Within r²SCAN, Ir$_3$Y$_2$Si$_4$ (Cmce, #64) is found to have an atomic volume of 16 Å³ per atom. Within HSE06, silica (I4/mmm, #139) is found to have a calculated band gap of 7.3 eV. In the lab, SiO2 (amorphous, fused silica) shows a band gap of 9.0 eV (298 K). Pb$_2$SrAs$_2$ (R-3m, #166) was studied in r2SCAN+rVV10, where its reflectance at 450 nm equals 48 %, its reflectance at 550 nm equals 44 %, its reflectance at 633 nm equals 43 % and its reflectance at 650 nm equals 42 %. Within r2SCAN+rVV10 shifted to the HSE06 gap, Ga$_2$ZnPo$_4$ (P-42m, #111) is found to have a real part of the refractive index at 589 nm with the electric field perpendicular to c of 3.88 and a n (E ∥ c, λ = 589 nm) of 4.33.